Calculated properties

Task: estimate the ωB97X-D3(BJ) result for an intermediate of the gas-phase insertion HfI4 + GeH2 → Hf(GeH2I)I3 (singlet, with both the old and the new bonds, off the path).
Answer: hafnium–iodine distance for the bond that the reaction cleaves 2.88 Å, Hf-I Mayer bond order (bond broken by the reaction) 0.59, distance between the Hf and Ge atoms that become bonded in the reaction 2.90 Å, Mayer bond order of the Hf–Ge bond formed in the reaction 0.43, distance between the Ge and I atoms that become bonded in the reaction 2.66 Å and Mayer bond order of the Ge–I bond formed in the reaction 0.76